When perovskite CaTiO3 with 1 Zn for Ti and 2 La for Ca in 8 formula units (lowest arrangement found, stress-free, space group P1, pseudocubic axes a ≤ b ≤ c) is calculated with PBEsol on r2SCAN+rVV10 geometries (remark: not checked against measurements), the average BEC of Ca along a is 2.45 e, the ⟨Z*<sub>bb</sub>⟩ of Ca is 2.62 e, the mean Born effective charge Z*<sub>cc</sub> of Ca is 2.48 e, the average BEC of La along a is 4.28 e, the ⟨Z*<sub>bb</sub>⟩ of La is 3.92 e and the mean Born effective charge Z*<sub>cc</sub> of La is 4.26 e.